DFT results

HSE06 on r2SCAN+rVV10 geometries run on polar orthorhombic (Pca21) ZrO2 with Ga on 3.12% of the cation sites and F on 1.56% of the anion sites, stress-free, one quasi-random Zr31GaO63F cell, uniform polarization reversal with the polar and spacer layers swapping roles (remark: not checked against measurements; the band's highest image may be no saddle; may be too low, as this method's own top may lie elsewhere; another path to the same state is lower) finished: polarization switching barrier = 46.0 meV per formula unit
r2SCAN + one-dimensional multiphonon theory with HSE06 coupling run on AlN (aluminium nitride), N vacancy (V_N), μ_tot(q = -1) = 0 μB, μ_tot(q = -2) = 1 μB (remark: the spin is unsure; a lower electronic state was found; the carrier changes its orbital on the way; a real capture probably passes through an excited state; from an extrapolated curve; depends on where the coupling is taken; such values missed their lab check badly, and real capture can be far faster) finished: electron capture cross section by direct multiphonon emission at 300 K for the defect in charge state -1 = 2.8e-22 cm²
ωB97M-V//ωB97X-D3(BJ) run on the gas-phase dissociative ionization e⁻ + SeMe(CF3) → Se(CF3) + CH3⁺ + 2 e⁻ (remark: not checked against measurements) finished: thermodynamic threshold (T = 0 K) = 12.54 eV
PBE0-D3(BJ) run on gaseous ZnCl2(OH2) finished: dipole moment = 4.58 D, E_HOMO = -8.52 eV, calculated HOMO–LUMO gap = 7.17 eV, zero-point vibrational energy (ZPVE) = 70.7 kJ/mol, S°_298 = 359 J/(mol K), harmonic frequency of the strongest IR band = 309 cm-1
transition-state theory on HSE06-D3(BJ)//r2SCAN+rVV10 with a ωB97M-V cluster correction run on H/Ge(111) at a coverage of one H on every top-layer Ge atom, etch step (*Ge)3GeH + NH3(g) → (*Ge)2GeH(NH2) + *GeH (NH3 breaking the Ge-Ge back bond), cell area 1.25 nm² (remark: r2SCAN+rVV10 missed its lab check on barriers) finished: log10 of the reaction rate per free site in s⁻¹ from the gas phase at 1 Torr and 25 °C = -31.2, log10 of the reaction rate per free site in s⁻¹ from the gas phase at 1 Torr and 250 °C = -16.7, log10 of the reaction rate per free site in s⁻¹ from the gas phase at 1 Torr and 600 °C = -8.8, log10 k (k in s⁻¹, reaction from the adsorbed state, 25 °C) = -25.0
r2SCAN+rVV10 run on P42/nmc tetragonal HfO2, Ca on 3.12% of cation sites, compensating O vacancies on 1.56% of O sites, Hf31CaO63 SQS supercell, one configuration, matched to the polar phase's (001) plane at -1% biaxial strain, own lowest-energy orientation finished: ⟨Z*⟩ of Ca = 2.54 e, ⟨Z*⟩ of Hf = 5.25 e, ⟨Z*⟩ of O = -2.62 e
CCSD(T)//ωB97X-D3(BJ) run on formation of the GeFCl2⁺/Cl⁻ ion pair in electron collisions with free GeFCl3 molecules (remark: not checked against measurements) finished: thermodynamic threshold (T = 0 K) = 9.22 eV
rev-vdW-DF2 run on supported Mn_2 cluster on bare m-HfO2(-111), most favorable adsorption geometry found, cluster unreacted with the surface (remark: the same calculation in r2SCAN+rVV10 missed its lab check) finished: cohesive energy per atom of the adsorbed cluster, including its bonding to the surface, vs. free atoms (positive = bound) = 1.66 eV
HSE06 (partly with r2SCAN force constants) + T-matrix and Boltzmann transport run on diamond cubic Si (Fd-3m), V on Si's site, charge -1, 2 unpaired electrons, no free-carrier scattering, 1e20 defects/cm³, 300 K, relaxation-time approximation (remark: the same calculation in r2SCAN missed its lab check on dopants that give free carriers; leaves out scattering by the defect's spin or reorientation; from a small supercell, whose images affect the defect strongly) finished: phonon frequency at 50% thermal conductivity accumulation = 1.5 THz, mean free path below which phonons carry 50% of the heat = 1600 nm
PBEsol on rescaled r2SCAN geometries run on CoSi (cobalt monosilicide) (P2_13, No. 198), free-standing 0.75 nm diameter [111] nanowire, Co16Si16 per period, 32 atoms in total (remark: this method missed its lab check on elements' work functions; partly reconstructed from the ideal cut) finished: WF = 4.63 eV
PBE0-D3(BJ)//ωB97X-D3(BJ) run on electron-impact cracking of AsHF2 gas to AsHF⁺ + F + 2e⁻ (remark: not checked against measurements) finished: thermodynamic threshold (T = 0 K) = 13.82 eV
r2SCAN+rVV10 run on α-cristobalite SiO2(101) with 4.9 NH2 per nm² and adsorbed HCl, coverage 0.61 × 10¹⁴ cm⁻², molecular state (remark: the surface is metastable, as it has a lower form; at best metastable, as a reacted form is lower in r2SCAN+rVV10) finished: shortest H-bond distance r(H···O), adsorbate Cl-H donor = 1.85 Å, largest change in Cl-H bond length on adsorption = 0.030 Å
HSE06 hybrid DFT run on bixbyite diindium trioxide, O–Si complex (O_i–Si_In), charge 0, spin 1/2, on the In site with 6 O at a mean 2.19 Å, about C1 symmetry, nucleus: O with 1 Si at 1.62 Å and 1 In at 2.47 Å, part of the defect, 2.09 Å from the atom with the most spin (remark: this charge is never the stable one; the sign means little, as η is near 1) finished: ¹⁷O quadrupole coupling constant = 4.48 MHz, η_EFG = 0.99
B2GP-PLYP-D3(BJ)//ωB97X-D3(BJ) run on gaseous (CF3)2CHOH, name: hexafluoroisopropanol (remark: not checked against measurements; an electronic state is unsure) finished: vertical electron detachment energy of the rearranged anion = 5.10 eV
r2SCAN-D4//ωB97X-D3(BJ) run on the gas-phase ion-pair formation e⁻ + iPr-fmd → (CH3)2CHNCHNC(CH3)2⁺ + H⁻ + e⁻, parent molecule: the neutral radical of the N,N'-diisopropylformamidinato ligand (remark: not checked against measurements) finished: thermodynamic threshold (T = 0 K) = 8.65 eV
rev-vdW-DF2 with spin-orbit coupling run on ML BN/ML Ga2Se3 vdW heterostructure (Ga2Se3 in the polar α-In2Se3 phase), √7×√7 on √3×√3 cells, rotated by 11°, the polar layer strained to fit, the polar layer's dipole away from BN, which lies on its sixfold side (remark: not checked against measurements) finished: valence band offset (VBO) of BN measured upward from the polar layer's valence band edge = 0.010 eV, BN VBM with respect to the vacuum level below the polar layer = -5.124 eV
CCSD(T)//PBE0-D3(BJ) run on gas-phase reaction P(iPr)3 → PH(iPr)2 + propene (remark: not checked against measurements) finished: enthalpy of activation at 298 K (one step) = 297.3 kJ/mol
r2SCAN+rVV10 run on initially clean rutile SnO2(110) with 3.1 adsorbed HCl molecules per nm², 1.29 nm² supercell (remark: sensitive to the slab's thickness) finished: number of broken back bonds per cell = 0.0
rev-vdW-DF2 run on splitting of adsorbed TaI2 into adsorbed TaI and one iodine adatom on the nitrogen-terminated (10-11) plane of epsilon-phase TaN (remark: this method puts whole depositions too far uphill) finished: reaction energy relative to isolated adsorbed species, without coadsorbate interactions = -0.14 eV
r2SCAN+rVV10 run on hydroxylated wurtzite ZnO(0001) bearing 5.6 μ-OH per nm², after F replaced 0.9 OH per nm², 1.08 nm² supercell (remark: the polar slab has an unscreened field) finished: mean Bader charge per added fluorine atom bonded to 3 Zn = -0.80 e, average F–Zn distance for added F with 3 bonded Zn neighbours = 2.169 Å
r2SCAN+rVV10 run on bare Cu(111), reaction SiH4 → SiH3* + H* (dissociative adsorption), 0.88 nm² cell (remark: this method missed its lab check on barriers) finished: transition-state energy relative to the adsorbed state = 0.01 eV, transition-state energy relative to the separated reactants = -0.59 eV, activation energy of the reverse reaction = 0.52 eV, energetic span of the reaction path (largest rise from any state to a later one) = 0.01 eV
vdW-DF2 run on SiH3Cl adsorbate on a clean CoSi2(111) substrate ending in a Si/Co/Si trilayer, coverage 0.91 per nm², reacted: split into SiH3 (on Co and Si) and Cl (on Co and Si), 1 Si-Cl bond opened (remark: not checked against measurements; other products may be lower) finished: energy of reactive adsorption from the gas phase, negative for exothermic adsorption = -0.03 eV
r2SCAN + harmonic transition-state theory run on Al (aluminium) (Fm-3m, No. 225), H hopping between interstitial positions, tunneling neglected, 1 bar H2, assuming a dilute solution and no compound formation (remark: this method missed its lab check on activation energies) finished: log₁₀ of the permeability Φ (atoms m⁻¹ s⁻¹) at 100 °C = 5.3, log₁₀ of the permeability Φ (atoms m⁻¹ s⁻¹) at 400 °C = 11.6, log₁₀ of the permeability Φ (atoms m⁻¹ s⁻¹) at 800 °C = 14.6
r2SCAN meta-GGA run on amorphous In-Ga-Zn-O (In:Ga:Zn = 10:1:1), Zn atom (bonded to 5 O; 2.27 Å from the defect) at an O vacancy holding two H (charge 0; as two H on metals; the missing O was bonded to 3 In and 1 Zn; nearest metals In at 2.1 Å, In at 2.2 Å, Zn at 2.3 Å, In at 3.1 Å and In at 3.2 Å) (remark: not checked against measurements; a learned potential made the glass; with the core hole its sign may differ) finished: initial-state Zn 1s core-level binding energy shift relative to the Zn average in the defect-free film = 0.14 eV, initial-state Zn 1s core-level shift (CLS) from the same atom's binding energy in the pristine structure = 0.18 eV
optB86b-vdW run on R-stacked bilayer of trigonal prismatic MoS2 with the top-layer anions directly above the bottom-layer metal atoms, compressed along the stacking direction at 0.5 GPa, stacking written bottom first, anions in caps (remark: not checked against measurements; sensitive to the choice of valence shells) finished: vertical distance between the nearest atomic planes of adjacent layers = 2.974 Å
transition-state theory on optB88-vdW//r2SCAN+rVV10 run on bare W(110) surface, reaction [C5H4N]* + Mo(PhEt)2 → [C5H4N]Mo(PhEt)* + PhEt (Mo(PhEt)2 = bis(ethylbenzene)molybdenum) at a full inhibitor layer of pyridine (bound by pyridine → C5H4N* + ½ H2; 4.7 per nm²), less one molecule per cell,, at a gas pressure of 10 Pa, in a 1.48 nm² simulation cell (remark: not checked against measurements; a spectator ligand has slipped on or left its metal; a structure isn't fully relaxed; from a constrained structure, not a true saddle; the top may be a constrained point on the way into the layer; with estimated vibrations) finished: common logarithm of the net per-site reaction rate in s⁻¹ at 150 °C, competition from other reactions ignored = -21.3, common logarithm of the net per-site reaction rate in s⁻¹ at 250 °C, competition from other reactions ignored = -17.7, common logarithm of the net per-site reaction rate in s⁻¹ at 350 °C, competition from other reactions ignored = -15.3
scalar-relativistic MP2 run on sodium–krypton neutral-atom pair in isolation, lowest electronic state found, relative to the separated-atom limit (remark: not checked against measurements) finished: energy relative to the separated atoms at R = 1.8 Å = 4.914 eV, energy relative to the separated atoms at R = 2 Å = 2.414 eV, energy relative to the separated atoms at R = 2.2 Å = 1.217 eV, energy relative to the separated atoms at R = 2.4 Å = 0.645 eV, energy relative to the separated atoms at R = 2.6 Å = 0.367 eV, energy relative to the separated atoms at R = 2.8 Å = 0.226 eV
r2SCAN+rVV10 run on Au_Pt in free-standing monolayer 1T-PtSe2 (remark: such values missed their lab check) finished: E(1+/0) - E_VBM = 0.38 eV, E_CBM - E(1+/0) = 1.19 eV, vacuum-referenced (+1/0) charge transition level = -5.57 eV, E(0/1-) - E_VBM = 1.26 eV, E_CBM - E(0/1-) = 0.31 eV, vacuum-referenced (0/-1) charge transition level = -4.69 eV
rev-vdW-DF2 run on C in place of one Si atom 5.0 Å below the Si/Ti-terminated TiSi(210) surface, axes b < c < a finished: h_C above the clean-surface top atomic plane = -5.01 Å, off-centre displacement of the carbon atom = 0.09 Å, closest carbon–silicon contact distance = 2.28 Å, closest carbon–titanium contact distance = 2.32 Å, Bader net atomic charge Q(C) = -1.66 e, maximum host-atom displacement = 0.24 Å
LAK on r2SCAN geometries run on amorphous In-Ga-Zn-O (In:Ga:Zn = 1:2:1), Zn atom (neighbours O at 1.91, 1.94 and 2.00 Å; H at 1.71 Å; nearest metal Ga at 2.86 Å; 1.71 Å from the defect) at an O vacancy holding two H (charge +2; as one H on metal and a hydroxyl; the missing O was bonded to 1 Ga and 3 Zn; nearest metals Zn at 1.8 Å, Zn at 1.9 Å, Zn at 2.1 Å, Ga at 2.4 Å and In at 3.4 Å) (remark: such values missed their lab check; a learned potential made the glass) finished: ⁶⁷Zn C_Q = -17.1 MHz, quadrupolar asymmetry = 0.80
binary-encounter-Bethe (BEB) theory on Hartree-Fock orbitals with an ωB97M-V threshold run on gaseous HfPhCl3, name: trichloro(phenyl)hafnium (remark: not checked against measurements; Hartree-Fock's electronic state may differ from DFT's) finished: total electron ionization cross section at 70 eV = 24.5 Å², total electron ionization cross section at 100 eV = 23.7 Å², total electron ionization cross section at 200 eV = 18.7 Å², total electron ionization cross section at 500 eV = 10.9 Å², total electron ionization cross section at 1000 eV = 6.59 Å²
r2SCAN+rVV10 run on Pd cluster of 4 atoms on the hydroxylated α-Al2O3(0001) surface, with 15.3 bridging OH per nm², most favorable adsorption geometry found, cluster unreacted with the surface (remark: this method missed its lab check; a much lower form may have been missed; this method wrongly makes the bulk metal magnetic) finished: formation energy per atom with respect to bulk metal = 1.99 eV